PBE0-D3(BJ) predicts that gaseous LaHCl2 has a d_La-H (central atom-ligand bond) of 2.079 Å, a d_La-Cl (central atom-ligand bond) of 2.572 Å, an intrinsic atomic orbital (IAO) charge of the central La atom of 1.14 e and a net Bader charge on the La center of 2.03 e.
ωB97X-D3(BJ) gives gaseous LaH2(NH2) (name: amidodihydridolanthanum) a central atom–ligand distance d(La–H) of 2.160 Å, a La–N distance of 2.268 Å, an angle H-La-H of 119 deg and a H–La–N angle of 115 deg.